DFT results

Calculations on the gas-phase dissociative ionization e⁻ + CFBr2I → CFBr2 + I⁺ + 2 e⁻ with ωB97M-V//ωB97X-D3(BJ) yield a thermodynamic threshold (T = 0 K) of 12.14 eV.

Calculations on the F-43m InP host with beryllium incorporated at 3.7% of the indium lattice positions (7.3×10²⁰ cm⁻³) (periodically arranged neutral impurities, cell dimensions from r2SCAN+rVV10 for the undoped crystal, no spin-orbit interaction) with LAK on r²SCAN geometries (remark: the same calculation in HSE06 missed its lab check) yield an increase in the optical absorption threshold energy of 0.341 eV, a hole optical mass of 0.569 mₑ and an intraband plasma frequency of 1.33 eV.

With HSE06 on r²SCAN geometries, we obtain for an O atom (bonded to 2 In and 2 Zn; 2.64 Å from the defect) at an O vacancy (charge 0; the missing O was bonded to 3 In and 1 Zn; nearest metals In at 1.8 Å, Zn at 1.8 Å, In at 2.2 Å, In at 2.9 Å and Zn at 3.7 Å) in amorphous InGaZnO_x (In/Ga/Zn molar ratio 1/1/2) (remark: such values missed their lab check; a learned potential made the glass) a ¹⁷O quadrupolar coupling constant C_Q of 2.33 MHz.

Calculations on the reaction WOCl4(AsH3)(g) + e⁻ → WCl4(AsH3)(g) + O⁻(g) with PBE0-D3(BJ)//ωB97X-D3(BJ) (remark: not checked against measurements) yield a thermodynamic threshold (T = 0 K) of 4.26 eV.